Simulation summary

HSE06 predicts that Ba3La2MoO9 (P-3m1) has a calculated minimum direct band gap of 3.46 eV and a calculated band gap including spin-orbit coupling of 3.34 eV.